{"formula": "Ta4Nb3C7", "sg": "R3m", "case": "-2% biaxial strain in the (0001) plane", "xc": "GGA-PBEsol", "density of states within about 0.4 eV of the Fermi level [states/eV per atom]": 0.321, "energy relative to the unstrained cell [meV/atom]": 18.50, "mean in-plane stress, positive in tension [GPa]": -13.73}
{"formula": "Co9 Ta2 Ti1", "sg": "P4/mmm, #123", "case": "at 2.5 GPa", "xc": "LAK", "density of states within about 0.4 eV of the Fermi level [states/eV per atom]": 0.741}
{"formula": "In6 Ir1 O8 Sn2", "sg": "Fm-3m, #225", "xc": "GGA-PBE", "density of states within about 0.4 eV of the Fermi level [states/eV per atom]": 0.141}
{"formula": "Re2 Se1 Ta2 Te7", "sg": "P3m1, #156", "case": "at 1.5 GPa", "xc": "r²SCAN+rVV10", "density of states within about 0.4 eV of the Fermi level [states/eV per atom]": 0.663}
{"formula": "C4 Ge4 Si7 Sn1", "sg": "P3m1, #156", "case": "-0.8% equibiaxial strain in (0001)", "xc": "GFN1-xTB (tight binding)", "density of states within about 0.4 eV of the Fermi level [states/eV per atom]": 0.099, "energy relative to the unstrained cell [meV/atom]": 1.481, "mean in-plane stress, positive in tension [GPa]": -1.627}
{"formula": "Re1 S4 V1", "sg": "P-3m1, #164", "xc": "LDA", "density of states within about 0.4 eV of the Fermi level [states/eV per atom]": 0.764, "largest spin moment on one atom [μB]": 0.000}
{"formula": "delta-molybdenum mononitride", "sg": "P6₃mc, #186", "case": "-1.5% equibiaxial strain in (0001)", "xc": "LDA", "density of states within about 0.4 eV of the Fermi level [states/eV per atom]": 0.423}
{"formula": "C1 Si7", "sg": "C2/m, #12", "case": "+1.5% equibiaxial strain in (001)", "xc": "GFN1-xTB (tight binding)", "density of states within about 0.4 eV of the Fermi level [states/eV per atom]": 0.120}
{"formula": "Hf1 O4 V1", "sg": "Pc, #7", "xc": "GGA-PBEsol", "density of states within about 0.4 eV of the Fermi level [states/eV per atom]": 0.354, "spin polarisation near the Fermi level [%]": 97.44, "largest spin moment on one atom [μB]": 0.759}
{"formula": "Au2 Nb3 S6 Te1", "sg": "Amm2, #38", "case": "in the Ag₂Nb₃S₆Te lattice", "xc": "GGA-PBEsol", "density of states within about 0.4 eV of the Fermi level [states/eV per atom]": 0.387}
{"formula": "Ta3AlC2", "sg": "P63/mmc", "case": "-0.75% uniaxial strain along [0001]", "xc": "GGA-PBEsol", "density of states within about 0.4 eV of the Fermi level [states/eV per atom]": 0.203, "energy relative to the unstrained cell [meV/atom]": 0.793, "uniaxial stress, positive in tension [GPa]": -2.567}
{"formula": "Nb1 O8 Ti3", "sg": "C222, #21", "case": "+1% equibiaxial strain in (001)", "xc": "GGA-PBEsol", "remark": "doubtful", "density of states within about 0.4 eV of the Fermi level [states/eV per atom]": 0.359}
{"formula": "C7 Hf3 Nb2 Ti2", "sg": "Imm2, #44", "case": "at 20 GPa", "xc": "GGA-PBEsol", "density of states within about 0.4 eV of the Fermi level [states/eV per atom]": 0.235}
{"formula": "Al2 La3 O9 Ru1", "sg": "P4/mmm, #123", "xc": "LAK", "density of states within about 0.4 eV of the Fermi level [states/eV per atom]": 0.111, "spin polarisation near the Fermi level [%]": -72.71}
{"formula": "C1 N2 Nb3", "sg": "C2/m, #12", "case": "uniaxially strained by +3.6% along [001]", "xc": "r²SCAN", "density of states within about 0.4 eV of the Fermi level [states/eV per atom]": 0.375, "energy relative to the unstrained cell [meV/atom]": 15.76, "uniaxial stress, positive in tension [GPa]": 12.23}
{"formula": "Al1 Ga5 N3 Sb3", "sg": "Pm, #6", "case": "+2% equibiaxial strain in (010)", "xc": "GGA-PBE", "remark": "doubtful", "density of states within about 0.4 eV of the Fermi level [states/eV per atom]": 0.148}
{"formula": "Li1 O13 Ti8", "sg": "R-3, #148", "case": "at 2 GPa", "xc": "GFN1-xTB (tight binding)", "density of states within about 0.4 eV of the Fermi level [states/eV per atom]": 0.976}
{"formula": "Hf1 Mo2 N3", "sg": "Cm, #8", "xc": "WC", "density of states within about 0.4 eV of the Fermi level [states/eV per atom]": 0.306}
{"formula": "Ba2 Ca2 Cu3 Hg1 O8", "sg": "P4/mmm, #123", "case": "ε_biax = +1.5% in the (100) plane, all other strains zero", "xc": "GGA-PBE", "density of states within about 0.4 eV of the Fermi level [states/eV per atom]": 0.150}
{"formula": "B3N2P", "sg": "C2/m", "xc": "LDA", "density of states within about 0.4 eV of the Fermi level [states/eV per atom]": 0.058}
{"formula": "CoPd3Si8", "sg": "R-3m", "xc": "GGA-PBE", "density of states within about 0.4 eV of the Fermi level [states/eV per atom]": 0.272}
{"formula": "As1 Lu1 Sb1", "sg": "C2, #5", "xc": "TPSS", "density of states within about 0.4 eV of the Fermi level [states/eV per atom]": 0.264}
{"formula": "Ir2Ni6GeSi7", "sg": "Pm", "case": "+1% biaxial strain in the (001) plane", "xc": "LDA", "density of states within about 0.4 eV of the Fermi level [states/eV per atom]": 0.275}
{"formula": "CaMg14Nb", "sg": "P-6m2", "case": "-0.8% biaxial strain in the (0001) plane", "xc": "GGA-PBEsol", "density of states within about 0.4 eV of the Fermi level [states/eV per atom]": 0.616, "energy relative to the unstrained cell [meV/atom]": 0.886, "mean in-plane stress, positive in tension [GPa]": -0.779}